Heusler Co₂MnSb by GGA-PBE => average band velocity magnitude at EF 4.196 10⁵ m/s, maximum local spin moment 3.337 μB
ordered AlP₀.₅As₀.₅ in No. 156 by PBE0@PBE => computed bandgap 3.1 eV